Calculated properties

## FeAuF6 (R-3, No. 148), constrained to the RuAuF6 lattice
MACE-MPA-0 (machine-learned potential) results
remark: without LO-TO splitting
highest phonon wavenumber at q = 0 (without LO–TO splitting): 564 cm-1

## Ca2Zn3S4Se (I-4m2, No. 119)
AM05 results
calculated band-gap energy: 2.10 eV

## LaAg2Ga2 (I4/mmm, No. 139)
SevenNet-l3i5 (machine-learned potential) results
remark: doubtful: it relaxed to a cell whose proportions differ from the given one's by over 8%; without LO-TO splitting
highest phonon wavenumber at q = 0 (without LO–TO splitting): 198 cm-1

## Mg2ScCu (F-43m, No. 216)
r2SCAN+SOC results
DOS within ~0.2 eV of EF: 0.544 states/eV per atom
Fermi velocity averaged over the Fermi surface: 4.166 10⁵ m/s